Calculated properties

Crystal  Symmetry  System  Functional  Remark  Result
YCoO3  Pnma  -  r²SCAN+U  -  rms displacement at 298 K (Y, a) 0.060 Å; rms displacement at 298 K (Y, b) 0.060 Å; rms displacement at 298 K (Y, c) 0.063 Å; rms displacement at 298 K (Co, a) 0.051 Å; rms displacement at 298 K (Co, b) 0.049 Å; rms displacement at 298 K (Co, c) 0.051 Å
orthorhombic BaGeO3  -  at T = 300 K  DFT (r2SCAN)  -  cubic forces at classical thermal displacements percent of harmonic 17; four phonon percent of heat carrying phonons scattering 14; tunnelling percent of conductivity 18
Mn1 Pd2  Pnma  at T = 300 K  DFT (r2SCAN)  metallic, and in good metals electrons carry most of the heat; the lattice part leaves out scattering by electrons, so may be too high  lattice thermal conductivity within one 100 nm grain (a) 3.7 W/(m K); lattice thermal conductivity within one 100 nm grain (b) 3.5 W/(m K); lattice thermal conductivity within one 100 nm grain (c) 3.2 W/(m K)
SrCaCr2O8  I-4m2  at 300 K  DFT (r2SCAN)  -  frequency below which heat is carried (50%) 55 cm-1; frequency below which heat is carried (90%) 151 cm-1
alpha-Zr2O(PO4)2  C2/m  electrons  r²SCAN+SOC  -  Seebeck coefficient at 300 K (doping 1e+18 per cm³) -646 μV/K; Seebeck coefficient at 300 K (doping 1e+19 per cm³) -448 μV/K; Seebeck coefficient at 300 K (doping 1e+20 per cm³) -250 μV/K; Seebeck coefficient at 300 K (doping 1e+21 per cm³) -62 μV/K
Mg3 N3 W1  Cmcm  at T = 600 K  DFT (r2SCAN)  -  frequency below which heat is carried in 100 nm grains (50%) 88 cm-1; frequency below which heat is carried in 100 nm grains (90%) 342 cm-1
ikunolite (Bi4S3)  R-3m  -  r²SCAN+rVV10  -  nearest neighbours (Bi–S) 2.77 Å; nearest neighbours (Bi–Bi) 3.00 Å
Ag4 S1 Se1  P4mm  -  DFT (r2SCAN)  -  electronic permittivity 7.71; ionic permittivity 4.55; refractive index 2.78; birefringence 0.319; reflectance below the gap 0.221; electronic polarisability 23.3 Å³ per formula unit
O5 Pb2 W1  C2/m  hole carriers  r²SCAN+SOC  -  highest power factor over relaxation time (300 K) 8.6 ×10¹⁰ W/(m K² s); highest power factor over relaxation time (600 K) 13 ×10¹⁰ W/(m K² s); highest power factor over relaxation time (900 K) 14 ×10¹⁰ W/(m K² s)
O3-NaScO2  R-3m  at T = 600 K  DFT (r2SCAN)  -  frequency below which heat is carried in 100 nm grains (50%) 163 cm-1; frequency below which heat is carried in 100 nm grains (90%) 381 cm-1
Mg3Te2Se  Cc  -  r²SCAN and r²SCAN+rVV10  -  electronic permittivity 4.79; ionic permittivity 2.34; refractive index 2.19; birefringence 0.002; reflectance below the gap 0.139; electronic polarisability 24.6 Å³ per formula unit
Cu3 P1 S1 Se3  Cm  -  DFT (r2SCAN)  -  electronic permittivity 12.6; ionic permittivity 1.71; refractive index 3.55; birefringence 0.164; reflectance below the gap 0.314; electronic polarisability 29.7 Å³ per formula unit